When orthorhombic Cd₃In (Immm, #71) (under uniaxial strain of -0.8% in the [100] direction) is calculated with PBE+D3(BJ), the density of states within about 0.2 eV of the Fermi level is 0.326 states/eV per atom, the mean Fermi velocity is 12.28 10⁵ m/s and the uniaxial stress, positive in tension is -0.736 GPa.
We ran optB88-vdW on CoFe (R-3m) and found that its density of states within about 0.2 eV of the Fermi level is 1.203 states/eV per atom, its mean Fermi velocity is 2.786 10⁵ m/s, its spin polarisation near the Fermi level is -46.58 %, its largest spin moment on one atom is 2.429 μB and its energy relative to the Amm2 structure is 60.45 meV/atom. In the lab, CoFe (ordered CsCl type, Pm-3m) shows an ordered moment of 3.05 μB (for Fe, approximate).
When cubic SrCaFeNbO₆ (F4̄3m, #216) is calculated with revPBE, the density of states within about 0.2 eV of the Fermi level is 0.423 states/eV per atom, the spin polarisation near the Fermi level is -99.38 % and the largest spin moment on one atom is 0.879 μB.
We ran r2SCAN+rVV10 on TiPtSe2Te2 (P-3m1) (at 2 GPa) and found that its density of states within about 0.2 eV of the Fermi level is 0.474 states/eV per atom, its spin polarisation near the Fermi level is 61.51 % and its largest spin moment on one atom is 0.341 μB.
We ran DFT-LDA on monoclinic CoNi₃Ge₂Si₂ (Pm, #6) (+1.6% (010) biaxial strain) and found that its density of states within about 0.2 eV of the Fermi level is 0.326 states/eV per atom.
When tetragonal Sr₂TiNbO₆ (P4/mmm, #123) is calculated with SCAN, the density of states within about 0.2 eV of the Fermi level is 0.196 states/eV per atom.
We ran GGA-PBEsol on monoclinic Ni₃Zn₃Ge₂ (Pm, #6) (+0.5% (001) biaxial strain) and found that its density of states within about 0.2 eV of the Fermi level is 0.390 states/eV per atom, its energy relative to the unstrained cell is 0.325 meV/atom and its mean in-plane stress, positive in tension is 0.832 GPa.
We ran r²SCAN on Ta3Ge4Si2 (C2) (+2.25% shear strain between [010] and [001]) and found that its density of states within about 0.2 eV of the Fermi level is 0.360 states/eV per atom, its energy relative to the unstrained cell is 3.068 meV/atom and its shear stress is 2.849 GPa.
We ran PBE+D3(BJ) on trigonal TiPb₂S₄Se₂ (P3̄m1, #164) and found that its density of states within about 0.2 eV of the Fermi level is 0.452 states/eV per atom.
We ran r2SCAN+rVV10 on trigonal CoNi₂Si₆ (P3̄m1, #164) (-3% (0001) biaxial strain) and found that its density of states within about 0.2 eV of the Fermi level is 0.114 states/eV per atom, its energy relative to the unstrained cell is 30.21 meV/atom and its mean in-plane stress, positive in tension is -13.89 GPa.
When cubic Fe (elemental iron) (Fm3̄m, #225) is calculated with GGA-PBEsol (remark: doubtful), the density of states within about 0.2 eV of the Fermi level is 1.630 states/eV per atom, the mean Fermi velocity is 3.738 10⁵ m/s, the shear modulus (Hill average) is 189.2 GPa, the Young's modulus (Hill average) is 474.1 GPa, the elastic constant C11 is 471.0 GPa and the elastic constant C12 is 243.4 GPa. As measured, Fe (Im-3m) has a shear modulus of 81 GPa (298 K). As measured, Fe (bcc, Im-3m) has a Young's modulus of 200 GPa (298 K).
We ran GGA-PBE on Ga3AlN2Sb2 (Cmm2) and found that its density of states within about 0.2 eV of the Fermi level is 0.272 states/eV per atom.
We ran rVV10 on 2H-metallic silver (-0.75% (112̄0) biaxial strain) and found that its density of states within about 0.2 eV of the Fermi level is 0.293 states/eV per atom, its mean Fermi velocity is 13.15 10⁵ m/s, its energy relative to the unstrained cell is 0.971 meV/atom and its mean in-plane stress, positive in tension is -1.077 GPa.
When tetragonal MnGaGe (P4/nmm, #129) (-0.5% (100) biaxial strain) is calculated with GGA-PBE, the density of states within about 0.2 eV of the Fermi level is 0.586 states/eV per atom, the largest spin moment on one atom is 1.855 μB, the energy relative to the unstrained cell is 0.311 meV/atom and the mean in-plane stress, positive in tension is -0.643 GPa. Measurements on unstrained MnGaGe (Cu2Sb type, P4/nmm) find an ordered moment of 1.66 μB (for Mn, M(I) site).
When rhombohedral HgScF₄ (R3̄m, #166) is calculated with SCAN, the density of states within about 0.2 eV of the Fermi level is 0.148 states/eV per atom.
We ran GGA-PBE on rhombohedral FeCoC₂O₆ (R3̄, #148) and found that its density of states within about 0.2 eV of the Fermi level is 0.741 states/eV per atom, its spin polarisation near the Fermi level is -100 % and its largest spin moment on one atom is 3.722 μB.